Calculated properties

TASK gives substitutional Bi on the Ge site (BiGe) in LaZrGe (I4/mmm, tetragonal) (1 in 10) a density of states within about 0.4 eV of the Fermi level of 1.071 states/eV per atom.

HSE predicts that TaSn2 (P6_422, hexagonal) (remark: doubtful: it includes the strain energy of another functional's geometry) has a formation energy of 0.06 eV/atom.

GGA-PBEsol gives GaGeO3 (P-31m, trigonal) a bulk modulus of 126 GPa.

r²SCAN gives Bi substituting for Se in Ni3Se4O10Cl2 (C2/m) (1 in 8) (remark: not the ground state) a calculated widest gap near the Fermi level of 1.768 eV and a calculated gap between filled and empty levels of 0.000 eV.

r²SCAN gives substitutional Ge on the Al site (GeAl) (3-fold site) in Ba3Al5 (P6_3/mmc, hexagonal) (1 in 20) a density of states within about 0.4 eV of the Fermi level of 0.404 states/eV per atom.

HSE12 gives the Ta5Co(100) surface (Cmmm, orthorhombic) (9.1 Å film) a calculated band gap of 0.00 eV.

GGA-PBEsol predicts that BeAg2SiSe4 (I-4, tetragonal) has a shear modulus (Hill average) of 20.10 GPa, a Young's modulus (Hill average) of 54.74 GPa, an elastic constant C11 of 91.07 GPa and an elastic constant C12 of 58.44 GPa.

PET-OMAD-S (machine-learned potential) gives the NbIr2Cu(100) surface (I4/mmm, tetragonal) (7.9 Å film) a surface energy of 2.81 J/m2.

PBEsol+D3 gives the Au4Ag3In2(001) surface (C2/m, monoclinic) (8.4 Å film) a work function of 4.47 eV.

r2SCAN+rVV10 gives the (10-10) surface of MoCo5 (P-62m) (3.8 Å film) a work function of 4.50 eV.

WC gives the neutral O vacancy (VO) in Cs3OsO4 (I4/mmm, tetragonal) (32-atom cell) a density of states within about 0.4 eV of the Fermi level of 0.378 states/eV per atom, a spin polarisation near the Fermi level of 50.60 %, a net spin moment of the cell of 5.863 μB and a largest spin moment on one atom of 1.190 μB.

HSE predicts that a neutral Se-on-S antisite (SeS) (site 1 of 2) in Cd4SSe3 (Pm, monoclinic) (32-atom cell) has a calculated widest gap near the Fermi level of 1.616 eV and a calculated gap between filled and empty levels of 1.616 eV.

GGA-PBEsol predicts that substitutional C on the O site (CO) in spinel magnesium orthogermanate (1 in 32) (remark: doubtful: two programs disagree under PBEsol) has a largest spin moment on one atom of 1.032 μB.

DD-r2SCANH predicts that Cu substituting for Zn in ZnSiN2 (I-42d) (1 in 10) (remark: doubtful) has a calculated widest gap near the Fermi level of 3.203 eV.

GGA-PBEsol predicts that substitutional As on the Sb site (AsSb) in InAlPSb (P222_1, orthorhombic) (1 in 8) has a calculated widest gap near the Fermi level of 0.324 eV and a calculated gap between filled and empty levels of 0.324 eV.

HSE06+D3 gives a sheet of AlCl3 (R-3) (3 layers) an ionization energy of 8.90 eV.

WC gives CaIn3Bi2 (C2/c, monoclinic) (remark: doubtful: it includes the strain energy of another functional's geometry) a formation energy of -0.27 eV/atom.

r2SCAN+rVV10 gives substitutional Ge on the Ni site (GeNi) in ilmenite nickel titanium oxide (1 in 8) (remark: not the ground state) a substitution energy of 1.32 eV.

DD-r2SCANH gives substitutional Cd on the Zn site (CdZn) in zinc metasilicate ilmenite (1 in 8) a calculated widest gap near the Fermi level of 7.177 eV and a calculated gap between filled and empty levels of 7.177 eV.

r2SCAN+SOC predicts that ThPt2Si2 (Fmmm, orthorhombic) has a bulk modulus of 170 GPa.

GGA-PBEsol predicts that Au substituting for Ag in Ca4MgAg (P4/mmm) (1 in 4) has a substitution energy of -1.00 eV.

PBEsol+SOC gives Hg substituting for Ag in Rb2AgFeF6 (Fm-3m) (1 in 4) (remark: not the ground state) a largest spin moment on one atom of 4.085 μB and a largest orbital moment on one atom, in size of 0.057 μB.

B3PW91 gives SnSeO5 (C2/c, monoclinic) an onset of strong absorption (10 per μm) of 5.499 eV, a reflectance at 589 nm of 7.865 %, a refractive index at 589 nm of 1.780, an extinction coefficient at 589 nm of 0.000, a refractive index at 193 nm of 2.008 and an extinction coefficient at 193 nm of 0.433.

r²SCAN gives substitutional I on the Se site (ISe) in zinc-blende beryllium selenide (F-43m, cubic) (3.7% I) a lattice constant a of 5.182 Å, a mean distance from the doped site to its 4 nearest neighbours of 2.520 Å and a change in volume per atom of 1.143 %.